Calculated properties

amorphous HfO2 with 6.7×10¹⁴ OH/cm², reaction O-[C5H13O2Si]* + HfCp2Me2 → O-Hf(C5H5)2Me* + [C5H13O2Si]Me* (HfCp2Me2 = bis(cyclopentadienyl)dimethylhafnium) at a full inhibitor layer of trimethoxy(propyl)silane (bound by Si(nPr)(OMe)3 + H* → SiC5H13O2* + CH4O; 2.5 per nm²), less one molecule per cell,, slab cell with a surface area of 1.19 nm²
functional: r2SCAN+rVV10
remark: an unconfirmed saddle; one patch of a glass that a learned potential made
interatomic distance between the reacting silicon and carbon atoms at the transition state: 2.33 Å
interatomic distance between the reacting hafnium and oxygen atoms at the transition state: 3.22 Å
interatomic distance between the reacting silicon and oxygen atoms at the transition state: 1.68 Å
interatomic distance between the reacting hafnium and carbon atoms at the transition state: 2.52 Å

N at the (10-11)[1-210] symmetric tilt grain boundary in hcp Ru, interstitial, 7.6 solute atoms per nm²
functional: LAK + Landauer transport
remark: the same calculation in r2SCAN missed its lab check on pure metals' clean boundaries
increase in resistance-area product over the clean boundary: 0.529 fΩ m²
area-specific resistance: 0.816 fΩ m²
mean reflection coefficient for electrons: 57.1 %
Landauer conductance per unit area: 0.6991 ×10¹⁵ S/m²

amorphous InGaZnO4 of low density (5.24 g/cm³), O atom (bonded to 1 In, 1 Ga and 2 Zn at 1.89 to 2.21 Å), defect-free, quenched sample 7
functional: HSE06 on r2SCAN geometries
remark: such values missed their lab check; a learned potential made the glass
nuclear quadrupole coupling constant C_Q of ¹⁷O: 1.78 MHz

amorphous Al2O3 with 7.2×10¹⁴ OH/cm², reaction OH* + tBuCOOH → O2CtBu* + H2O (tBuCOOH = pivalic acid), slab cell with a surface area of 1.11 nm²
functional: rev-vdW-DF2//r2SCAN+rVV10
remark: not checked against measurements; one patch of a glass that a learned potential made; other bonds change too; the slab has a lower form
reaction energy from the separated reactants to the separated products: -0.13 eV
E_des of the gaseous product: 1.04 eV

gas-phase silyl group transfer between MoOCl4 and SiH2Cl2 producing MoO(SiHCl2)Cl3 and HCl
functional: CCSD(T)//ωB97X-D3(BJ)
remark: not checked against measurements
enthalpy of reaction at 298 K: 22.5 kJ/mol

half-Heusler MgPdSb, structure optimized with r2SCAN
functional: r2SCAN with spin–orbit coupling + Boltzmann transport with a constant relaxation time
remark: the same calculation in r2SCAN missed its lab check on Hall coefficients for a constant mean free path
normal Hall coefficient at 295 K (low field, negative for n-type conduction): 1.77 ×10⁻¹⁰ m³/C

monoclinic (P21/c) Hf0.5Zr0.5O2 with Be on 9.38% of the cation sites and compensating vacancies on 4.69% of the O sites, stress-free, one quasi-random Zr15Hf14Be3O61 cell
functional: r2SCAN+rVV10
effective coordination number of Be: 3.0
mean bond length around Be: 1.553 Å
effective coordination number of Hf: 6.4
mean bond length around Hf: 2.111 Å
effective coordination number of Zr: 6.6
mean bond length around Zr: 2.137 Å

M-phase (P21/c) Hf0.5Zr0.5O2 (010) film with 6 layers of metal ions and vacuum on both sides, alternate-plane Hf/Zr ordering, 2×1 lateral supercell, bare surfaces
functional: one-shot HSE06 on r2SCAN+rVV10 orbitals and geometries
remark: not checked against measurements
surface energy (mean of both faces): 1.4 J m-2
relative energy with the bulk monoclinic (P21/c) phase set to zero: 374.5 meV per cation

Ta(NtBu)(NEt2)3 adsorbed on bare anatase TiO2(101), molecular adsorption, coverage 0.52 nm⁻²
functional: r2SCAN+rVV10
net Bader charge of the adsorbate: 0.26 e
E_vac(after adsorption) − E_vac(before adsorption): -0.69 eV

SiFCl2 + Br⁺ + 2e⁻ channel in the electron ionization of gas-phase SiFCl2Br
functional: ωB97M-V//ωB97X-D3(BJ)
remark: not checked against measurements
thermochemical threshold at 0 K: 15.74 eV

gas-phase dissociation FeCpH(CO)2⁻ → FeH(CO)2⁻ + Cp
functional: ωB97M-V//ωB97X-D3(BJ)
remark: not checked against measurements; the double hybrid and the other functionals disagree; spin-contaminated
energy of dissociation at 0 K: 2.59 eV

amorphous oxide with a metal composition of In:Ga:Zn = 3:1:2, O atom (neighbours Ga at 1.82 Å (which has 4 O), Ga at 1.85 Å (4 O), In at 2.17 Å (5 O)), quenched structure 5, no defects
functional: HSE06 ΔSCF on r2SCAN geometries
remark: not checked against measurements; a learned potential made the glass
XPS chemical shift ΔEb of the O 1s level relative to its mean in the defect-free film: 0.90 eV